Formula & Method & Maximum Cl-Si bond length within the adsorbate [angstrom] & Si-H bond length of the adsorbed species [angstrom] \\
\hline
SiHCl3 on Si-terminated tetragonal WSi2(112) & rev-vdW-DF2 & 2.05 & 1.48 \\